Compound  System  Method  Remark  Result
Ru (0001), bare  reaction Ru(dmbd)(CO)3 → C9H9O3Ru* + H* (by C-H scission; Ru(dmbd)(CO)3 = tricarbonyl(2,3-dimethylbutadiene)ruthenium) at a full inhibitor layer of acetylacetone (enol) (bound by Hacac → C5H7O2* + ½ H2; 2.5 per nm²), 1.57 nm² cell, gas at 10 Pa  transition-state theory on rev-vdW-DF2//r2SCAN+rVV10  not checked against measurements; a product has no bond to the surface, and might desorb; an unconfirmed saddle; assumes that the H is carried off; its electronic state is in doubt; with estimated vibrations  log10 of the net turnover frequency in s⁻¹ at 150 °C, neglecting competing reactions -16.7; log10 of the net turnover frequency in s⁻¹ at 250 °C, neglecting competing reactions -14.1; log10 of the net turnover frequency in s⁻¹ at 350 °C, neglecting competing reactions -12.2
amorphous SiO2 with 4.1 OH/nm²  reaction O-H* + MoCl5 → O-MoCl4* + HCl at a full inhibitor layer of tris(dimethylamino)(methyl)silane (bound by SiMe(NMe2)3 + H* → SiC5H15N2* + C2H7N; 1.4 per nm²), 1.45 nm² cell, gas at 10 Pa  transition-state theory on optB88-vdW//r2SCAN+rVV10  not checked against measurements; from a constrained structure, not a true saddle; one patch of a glass that a learned potential made; the adsorbed precursor is ionized, so this holds only at about one per cell; the slab has a lower form; with estimated vibrations  log10 of the net turnover frequency in s⁻¹ at 250 °C, neglecting competing reactions 2.2; log10 of the net turnover frequency in s⁻¹ at 400 °C, neglecting competing reactions 1.6; log10 of the net turnover frequency in s⁻¹ at 550 °C, neglecting competing reactions 1.2
W (110), bare  reaction [C4H10O3P]H* + HfCp2Me2 → [C4H10O3P]Hf(C5H5)2Me* + CH4 (HfCp2Me2 = bis(cyclopentadienyl)dimethylhafnium) at a full inhibitor layer of butylphosphonic acid (bound by BuPO3H2 → PC4H10O3* + ½ H2; 5.4 per nm²), 1.48 nm² cell, gas at 10 Pa  transition-state theory on r2SCAN+rVV10  not checked against measurements; from a constrained structure, not a true saddle; the final products' energy is unknown; with estimated vibrations  log10 of the net turnover frequency in s⁻¹ at 150 °C, neglecting competing reactions -53.0; log10 of the net turnover frequency in s⁻¹ at 250 °C, neglecting competing reactions -43.7; log10 of the net turnover frequency in s⁻¹ at 350 °C, neglecting competing reactions -37.3
β-Si3N4(0001) surface terminated with 6.0 Si-H and 6.0 NH groups per nm²  reaction N-H* + HfCl4 → N-HfCl3* + HCl, 1.50 nm² cell, gas at 10 Pa  transition-state theory on r2SCAN+rVV10  this method missed its lab check on sticking probabilities; a lower path may exist; with estimated vibrations  log10 of the net turnover frequency in s⁻¹ at 150 °C, neglecting competing reactions -20.2; log10 of the net turnover frequency in s⁻¹ at 250 °C, neglecting competing reactions -16.5; log10 of the net turnover frequency in s⁻¹ at 350 °C, neglecting competing reactions -14.0; log10 of the net turnover frequency in s⁻¹ at 450 °C, neglecting competing reactions -12.2
bare TiN(100)  reaction MoO2Cl2 → MoO2Cl* + Cl* at a full inhibitor layer of hexafluoroacetylacetone (enol) (bound by Hhfac → C5HO2F6* + ½ H2; 2.8 per nm²), 1.78 nm² cell, gas at 10 Pa  transition-state theory on r2SCAN+rVV10  not checked against measurements; an unconfirmed saddle; its electronic state is in doubt; the product can fall back, so it assumes a further step that takes 1 s; with estimated vibrations  log10 of the net turnover frequency in s⁻¹ at 250 °C, neglecting competing reactions -15.8; log10 of the net turnover frequency in s⁻¹ at 400 °C, neglecting competing reactions -15.4; log10 of the net turnover frequency in s⁻¹ at 550 °C, neglecting competing reactions -15.2
amorphous HfO2 with 6.7 OH/nm²  reaction Hf(NMe2)4 → HfC8H24N4(H)* (in which the surface's O-H bond parts, with what it took from the surface in brackets; Hf(NMe2)4 = tetrakis(dimethylamido)hafnium) at a full inhibitor layer of 1,2,4-triazole (bound by triazole + OH* → C2H2N3* + H2O; 4.2 per nm²), less one molecule per cell,, 1.19 nm² cell, gas at 10 Pa  transition-state theory on optB88-vdW//r2SCAN+rVV10  not checked against measurements; one patch of a glass that a learned potential made; other bonds change too; the product can fall back, so it assumes a further step that takes 1 s; with estimated vibrations  log10 of the net turnover frequency in s⁻¹ at 150 °C, neglecting competing reactions 3.7; log10 of the net turnover frequency in s⁻¹ at 250 °C, neglecting competing reactions -0.9; log10 of the net turnover frequency in s⁻¹ at 350 °C, neglecting competing reactions -4.1
amorphous Al2O3 with 7.2 OH/nm²  reaction C3H4F3S* + H* → CF3C2H4SH at a full inhibitor layer of CF3C2H4SH (bound by CF3C2H4SH + OH* → C3H4SF3* + H2O; 2.7 per nm²), 1.11 nm² cell  transition-state theory on r2SCAN+rVV10  this method missed its lab check on layers' densities and losses; one patch of a glass that a learned potential made; the loss may only thin the layer; the slab has a lower form  log10 of the net turnover frequency in s⁻¹ at 150 °C, neglecting competing reactions 6.6; log10 of the net turnover frequency in s⁻¹ at 250 °C, neglecting competing reactions 8.9; log10 of the net turnover frequency in s⁻¹ at 350 °C, neglecting competing reactions 10.4; log10 of the net turnover frequency in s⁻¹ at 450 °C, neglecting competing reactions 11.4